At the r2SCAN+rVV10 level, Ba2Al2As3 (C2/m) shows a NN Al–As separation of 2.41 angstrom and a NN Ba–As separation of 3.21 angstrom. According to DFT-r2SCAN, SrPdAl3 (Cmcm) has an interband contribution to ε_2 at 0.5 eV of 55, an interband contribution to ε_2 at 0.75 eV of 51, an interband contribution to ε_2 at 1 eV of 41, an interband contribution to ε_2 at 1.25 eV of 33, an interband contribution to ε_2 at 1.5 eV of 24 and an interband contribution to ε_2 at 2 eV of 16.